Simulation summary

Within rVV10, 6R-TaSe2 (biaxial ε∥ = +1%, (0001) plane) is found to have a D(E) averaged from about 0.2 eV below to about 0.2 eV above EF of 0.678 states/eV per atom, a strain energy of 2.370 meV/atom and an average in-plane normal stress (+ tensile, − compressive) of 1.652 GPa.

VNiGe [P4/nmm, tetragonal] was studied in DFT-PBEsol, where its D(E) averaged from about 0.2 eV below to about 0.2 eV above EF equals 1.083 states/eV per atom.

Within DFT-PBEsol, CaNi2AlAs [I-4m2] is found to have a D(E) averaged from about 0.2 eV below to about 0.2 eV above EF of 0.537 states/eV per atom.

NbWGe2Si2 [C2/m] (at 10 GPa) was studied in DFT (LDA), where its D(E) averaged from about 0.2 eV below to about 0.2 eV above EF equals 0.250 states/eV per atom.

Within WC, hexagonal TiB2 (strained +3.38% in shear between [1-100] and [11-20]) is found to have a D(E) averaged from about 0.2 eV below to about 0.2 eV above EF of 0.132 states/eV per atom.

BaTiP2 [P4/nmm] was studied in vdW-DF-cx, where its D(E) averaged from about 0.2 eV below to about 0.2 eV above EF equals 0.112 states/eV per atom.

Within r²SCAN+rVV10, InYAl [P-62m, hexagonal] is found to have a D(E) averaged from about 0.2 eV below to about 0.2 eV above EF of 0.581 states/eV per atom.

Within DFT-r2SCAN, CrV3 [P4/nmm, tetragonal] is found to have a D(E) averaged from about 0.2 eV below to about 0.2 eV above EF of 1.278 states/eV per atom.